* Al3Ga5N4P4 (Pm), substitutional sulfur on the phosphorus site (site 2 of 4), sublattice concentration 1/8: PBEsol theoretical energy gap between occupied and unoccupied states 0.000 eV
* Ge2Sb4S3Te5 (Cm), substitutional aluminum on the germanium site (site 2 of 2), sublattice concentration 1/6: rVV10 theoretical energy gap between occupied and unoccupied states 0.000 eV
* hexagonal WSi2 (P6222), substitutional bromine on the silicon site, sublattice concentration 1/18: r2SCAN+rVV10 theoretical energy gap between occupied and unoccupied states 0.000 eV
* Zn2Cd2Mg3O7 (Cm), substitutional silver on the zinc site (site 1 of 2), sublattice concentration 1/6: HSE06 theoretical energy gap between occupied and unoccupied states 1.164 eV, total spin magnetic moment of the cell 1 μB, largest local magnetic moment (spin contribution) 0.391 μB
* AlB6N4P3 (R3m): LDA theoretical energy gap between occupied and unoccupied states 0.000 eV
* β-MgMoO4 (C2/m), Cr substituting for Mg (site 1 of 2), 1 in 4: HSE06 theoretical energy gap between occupied and unoccupied states 1.956 eV, total spin magnetic moment of the cell 4 μB, largest local magnetic moment (spin contribution) 3.299 μB
* In4N3P (Pm), neutral phosphorus self-interstitial, 32-atom host supercell: HSE12s theoretical energy gap between occupied and unoccupied states 0.557 eV, total spin magnetic moment of the cell 1 μB, largest local magnetic moment (spin contribution) 0.246 μB
* rock-salt SnSe (Fm-3m): AK13 (remark: doubtful: the k-points may have missed a band edge, or a crossing of bands) theoretical energy gap between occupied and unoccupied states 0.069 eV
* Pd2S3 (Pmmn): vdW-DF2 theoretical energy gap between occupied and unoccupied states 0.083 eV
* Ga2In3Sc3N8 (P2/m), neutral scandium vacancy (site 2 of 2), 32-atom host supercell: LDA theoretical energy gap between occupied and unoccupied states 0.000 eV
* Mo2W2Se3Te5 (P3m1), neutral tellurium vacancy (site 1 of 5), 36-atom host supercell: rev-vdW-DF2 theoretical energy gap between occupied and unoccupied states 0.062 eV
* TiPt2S5Se (P3m1): r2SCAN-L theoretical energy gap between occupied and unoccupied states 0.154 eV
* Cu2HgSnS4 (I-42m), Mg substituting for Hg, 1 in 4: r2SCAN+rVV10 theoretical energy gap between occupied and unoccupied states 0.113 eV
* YSbS3 (P21/m), substitutional silicon on the antimony site, sublattice concentration 1/6: LDA theoretical energy gap between occupied and unoccupied states 0.234 eV
* In2GaAsSb2 (I-4m2): PBEsol theoretical energy gap between occupied and unoccupied states 0.000 eV
* ordered Ta0.25Nb0.75N (Amm2): HSE06 theoretical energy gap between occupied and unoccupied states 0.000 eV
* TiCuO3 (P-1), neutral titanium on the copper site, 30-atom host supercell: HSE12s theoretical energy gap between occupied and unoccupied states 1.373 eV, total spin magnetic moment of the cell 1 μB, largest local magnetic moment (spin contribution) 0.829 μB
* AlGa2N3 (P-4m2), neutral nitrogen vacancy (site 1 of 3), 48-atom host supercell: r2SCAN0 theoretical energy gap between occupied and unoccupied states 0.000 eV, largest local magnetic moment (spin contribution) 0.049 μB
* Al3In3N4P2 (P1), substitutional germanium on the phosphorus site (next to 4 Al), sublattice concentration 1/4: HISS theoretical energy gap between occupied and unoccupied states 0.000 eV
* Cd7S3SeTe3 (Cm), substitutional iodine on the tellurium site (site 1 of 3), sublattice concentration 1/9: N12 theoretical energy gap between occupied and unoccupied states 0.000 eV
* ReK3C4N4O2 (P-1), substitutional boron on the carbon site (site 1 of 2), sublattice concentration 1/8: HISS theoretical energy gap between occupied and unoccupied states 2.478 eV, total spin magnetic moment of the cell 1 μB, largest local magnetic moment (spin contribution) 0.389 μB
* tetragonal Rb2TeI6, neutral iodine vacancy (5-fold site), 36-atom host supercell: PBEsol theoretical energy gap between occupied and unoccupied states 0.372 eV
* AlIn6As6Sb (Cm), substitutional tin on the arsenic site (site 2 of 6), sublattice concentration 1/18: HSE06 theoretical energy gap between occupied and unoccupied states 0.000 eV
* Li2H4O2BrI (Pmm2), substitutional nitrogen on the oxygen site (site 1 of 2), sublattice concentration 1/8: DD-PBE0 theoretical energy gap between occupied and unoccupied states 3.210 eV, total spin magnetic moment of the cell 1 μB, largest local magnetic moment (spin contribution) 0.624 μB